- the gas-phase dissociation GeMe(OH)3⁺ → GeMe(OH)2⁺ + OH: ωB97M-V//ωB97X-D3(BJ) (remark: not checked against measurements) dissociation energy at 0 K 1.26 eV
- one N atom replacing one O atom in a-InGaZnO4 cooled at a rate of 270 K ps⁻¹, defect of charge 0, N–Ga, N–In and N–In bonds 1.90, 2.18 and 2.34 Å long, respectively: DFT-r2SCAN (remark: a learned potential made the glass) Bader charge of that N -1.13 e
- In-Ga-Zn oxide (amorphous, 1:3:2 metal atomic ratio), O atom (bonded to 2 In and 2 Zn; 3.63 Å from the defect) at interstitial H (charge +1; as a hydroxyl; nearest metals Ga at 2.4 Å, Zn at 2.6 Å, In at 2.6 Å, Ga at 2.7 Å and Zn at 2.9 Å): DFT-r2SCAN (remark: such values missed their lab check; a learned potential made the glass) quadrupole coupling C_Q of ¹⁷O -2.31 MHz, field-gradient asymmetry η 0.47
- gas-phase reaction TaI5 → TaI4 + I: a collision-limit estimate on ωB97M-V//PBE0-D3(BJ) (remark: not checked against measurements; unsure, as CCSD(T) disagrees) log10 of an upper bound on the high-pressure rate constant in s⁻¹ (200 °C) 0.5, log10 of an upper bound on the high-pressure rate constant in s⁻¹ (300 °C) 3.4, log10 of an upper bound on the high-pressure rate constant in s⁻¹ (400 °C) 5.4
- cleavage of the SiFClI–Br bond in gas-phase SiFClBrI: PBE0-D3(BJ)//ωB97X-D3(BJ) (remark: not checked against measurements) bond dissociation energy at 0 K 3.83 eV
- bare (001)-oriented monoclinic WO3 surface, ordered monolayer of the amine C10H6F17N (R-NH2 → RNH2*, R = 1H,1H,2H,2H-perfluorodecyl), 1.84 molecules/nm², 1 per cell: rev-vdW-DF2 number of gauche bonds in the tails 0 per cell, mean number of bonds to the surface 1 per molecule, bond length from the molecule's N to the surface's W 2.36 Å
- substrate-free ZrO2 film 8 cation layers thick, cut parallel to the (210) plane of the antipolar Pbca crystal, Miller indices referred to a 10.1 × 5.3 × 5.1 Å cell, clean surface: r2SCAN+rVV10 (remark: not checked against measurements) mean bond length in cation layer 1 (counted from the surface, mean of both faces) 2.076 Å, mean bond length in cation layer 2 (counted from the surface, mean of both faces) 2.146 Å, mean bond length in cation layer 3 (counted from the surface, mean of both faces) 2.146 Å, mean bond length in cation layer 4 (counted from the surface, mean of both faces) 2.150 Å
- transformation of H2O plus Ge(OH)3(SGeH3) into Ge(OH)4 plus SH(GeH3) under aqueous conditions, un-ionized molecules at 1 M in pure water, without explicit solvation: ωB97M-V/SMD//B3LYP-D4 (remark: checked against only a few measurements) Gibbs energy of reaction at 25 °C 1.9 kJ/mol, electronic energy of reaction 25.1 kJ/mol
- gas-phase ion-pair formation e⁻ + InF3(py) → InF2(py)⁺ + F⁻ + e⁻, py: pyridine: PBE0-D3(BJ)//ωB97X-D3(BJ) (remark: not checked against measurements) thermochemical threshold energy at 0 K 8.30 eV
- Ru(CO)4 adsorbed on the Al-terminated RuAl(100) surface: optB88-vdW//rev-vdW-DF2 (remark: the same calculation in rev-vdW-DF2 missed its lab check) adsorption energy (negative if bound) -3.11 eV, formation energy (against Ru(s), CH4(g), H2O(g) and H2(g)) 5.47 eV
- unmodified ruthenium (0001), ordered monolayer of the phosphonic acid C12H27O3P (R-PO(OH)2 → RPO3* + H2, R = dodecyl), 3.97 molecules/nm², 1 per cell: optB88-vdW on rev-vdW-DF2 geometries (remark: not checked against measurements; noisy by about 0.05 eV) work function of the uncoated surface 5.32 eV
- In-Ga-Zn oxide (amorphous, 4:2:3 metal atomic ratio), O atom (bonded to 3 In and 1 Ga; 2.73 Å from the defect) at an O vacancy holding one H (charge +1; as H on metal; the missing O was bonded to 2 In and 1 Ga; nearest metals Ga at 1.7 Å, In at 2.2 Å, In at 2.3 Å, Zn at 2.7 Å and Zn at 3.5 Å): HSE06 on r2SCAN geometries (remark: such values missed their lab check; a learned potential made the glass) quadrupole coupling C_Q of ¹⁷O -2.31 MHz
- a-InZnO (In:Zn = 1:3), In atom (with a share of the trapped electrons; neighbours O at 2.13, 2.25, 2.25 and 2.27 Å; nearest metal Zn at 2.70 Å; 4.24 Å from the defect) at interstitial H (charge -1; as a hydroxyl; nearest metals Zn at 2.2 Å, Zn at 2.3 Å, In at 2.5 Å, In at 2.6 Å and In at 2.6 Å): r2SCAN ΔSCF (remark: not checked against measurements; a learned potential made the glass; it may ionize in a larger cell; metals trap two of the electrons, and in HSE06 such forms are almost never as stable as charge +1; includes a lasting rearrangement of the glass; without the cell's charged background, about 0.2 eV higher per unit of positive charge) core-level In 3d binding-energy shift (relative to its element's mean in the defect-free film) -0.25 eV
- La-doped, O-deficient tetragonal HfO2 (P42/nmc) with La on 6.25% of cation sites and compensating vacancies on 1.56% of O sites, Hf30La2O63 SQS supercell, one configuration, matched to the polar phase's (111) plane at +2% biaxial strain, own lowest-energy orientation: DFT-PBEsol (remark: not checked against measurements; the tetragonal cell is distorted, and is tetragonal only on average) mean optical permittivity 5.07
- ZnO (space group P63mc) doped with 2.6×10²¹ cm⁻³ Lu (6.25% of the Zn sublattice), neutral dopants in a periodic supercell, undoped r2SCAN lattice parameters, without SOC: TASK on r2SCAN geometries (remark: not checked against measurements) shift of the valence band edge on doping (aligned at the host's cores) 0.001 eV, spectral weight kept by the valence band edge 77 %, share of the valence band edge on Lu 0.1 %, shift of the conduction band edge on doping (aligned at the host's cores) -0.102 eV, spectral weight kept by the conduction band edge 98 %, share of the conduction band edge on Lu 3.7 %
- the reaction SiCl* + H* → HCl* + Si* on Si-terminated hexagonal MoSi2(10-11): optB88-vdW//rev-vdW-DF2 (remark: not checked against measurements) reaction energy (each species adsorbed separately) 1.31 eV